ωB97M-V//r²SCAN+rVV10 predicts that AlMe2Cl adsorbed on AlN(0001), with NH2 on three in four of the top Al atoms and NH3 on the rest (molecular adsorbate, areal density 1.00 nm⁻²) (remark: not checked against measurements; the slab has an unscreened polarization field; counts from the monomer, though the vapour can be largely dimers) has an E<sub>ads</sub> (negative for stable adsorption) of -1.42 eV.

optB88-vdW//rev-vdW-DF2 gives PhMe adsorbed on Mo(110) (remark: the same calculation in rev-vdW-DF2 missed its lab check) an adsorption energy (negative values indicate binding) of -2.39 eV and a formation energy referenced to gas-phase CH<sub>4</sub> and H<sub>2</sub> of 4.41 eV.